{"formula": "B20 manganese silicide", "sg": "P213", "expt.": "density = 5.9 g/cm³ (288 K)", "xc": "r²SCAN", "ρ_calc [g cm⁻³]": 5.83, "energy above the convex hull of competing phases [meV atom⁻¹]": -11, "cohesive energy [eV atom⁻¹]": 4.28, "density of states at the Fermi level [per eV per atom]": 0.25}
{"formula": "TaNbSb", "sg": "P4/nmm", "xc": "r²SCAN", "ρ_calc [g cm⁻³]": 10.27, "energy above the convex hull of competing phases [meV atom⁻¹]": 104, "cohesive energy [eV atom⁻¹]": 5.82, "density of states at the Fermi level [per eV per atom]": 0.51}
{"formula": "C5H6O2N2", "sg": "Ibam", "xc": "r2SCAN+rVV10", "ρ_calc [g cm⁻³]": 1.63, "energy above the convex hull of competing phases [meV atom⁻¹]": 155, "cohesive energy [eV atom⁻¹]": 4.90}
{"formula": "Cr3Te4", "sg": "P-3m1", "xc": "r2SCAN+rVV10", "ρ_calc [g cm⁻³]": 6.40, "energy above the convex hull of competing phases [meV atom⁻¹]": 49, "cohesive energy [eV atom⁻¹]": 3.44, "density of states at the Fermi level [per eV per atom]": 0.25}